* InScN2 in R3m: DFT (PBEsol) electron effective mass 0.20 m_e
* TiSiC2 in P-4m2, on the lattice of GeSiC2: DFT (PBE) electron effective mass 0.51 m_e
* fluorite calcium difluoride, at 5 GPa: GLLB-SC electron effective mass 0.62 m_e
* rock-salt RbF in Fm-3m, at 1 GPa: rSCAN electron effective mass 0.47 m_e